{"formula": "Mo(110)-(2×1) with 0.5 ML of O in threefold hollow sites", "case": "surface Mo atom (bonded to 2 O and 10 Mo, and to N of the adsorbate; 1.1 Å below the adsorbate-free surface's top heavy atom; one of 2 alike) beside reacted Ta(NMe2)5 (split into C8H24N4Ta (on Mo and O) and C2H6N (on Mo)), adsorption density 0.89 nm⁻²", "xc": "r²SCAN on r²SCAN+rVV10 geometries", "remark": "other products may be lower", "ground-state Bader charge of Mo [e]": 0.83, "final-state Bader charge of Mo, including the core-hole charge [e]": 0.36, "full span of initial-state Mo 3d5/2 XPS shifts within the set of like atoms (highest − lowest) [eV]": 0.07}